First-principles data

orthorhombic SrPdZn in Pnma was studied in PBEsol, where its computed energy gap equals 0.0 eV.
the tetragonal GaAl4P2As3 (100) surface in I-4m2 (slab thickness = 7.9 Å) was studied in HISS, where its computed energy gap equals 2.2 eV.
BaAg2GeSe2S2 in Fmm2 was studied in PBE0, where its computed energy gap equals 1.5 eV.
Within HSE12s, orthorhombic LaBrI2 in Cmcm is found to have a computed energy gap of 3.3 eV.